formula & system & method & remark & formation energy with Fermi level in mid gap [eV] & most stable charge with Fermi level in mid gap [e] \\
\hline
rutile (TiO$_{2}$) & point defect $\mathrm{Zr_{Ti}}$, each chemical potential set to the energy per atom of the pure element & r2SCAN with HSE06 band edges & not checked against measurements & -0.73 & 0.00 \\